Simulation summary

bare Si(100), with buckled dimers (p(2×2)) versus amorphous Si3N4 with 4.3 NH2 and 4.3 NH per nm², initial uptake of SiH4 with no inhibitor, precursor at 10 Pa / transition-state theory on optB88-vdW//r2SCAN+rVV10 (no better than guessing on published processes) (remark: r2SCAN+rVV10 missed its lab check on sticking probabilities; first steps on ideal surfaces, not a film's selectivity; one patch of a glass that a learned potential made; the slab has a lower form; this approach missed its lab check on selectivity; uptake on Si3N4 may be too low) / Δlog₁₀(uptake rate) at 400 °C (bare Si minus Si₃N₄): 9.7 / Δlog₁₀(uptake rate) at 500 °C (bare Si minus Si₃N₄): 8.4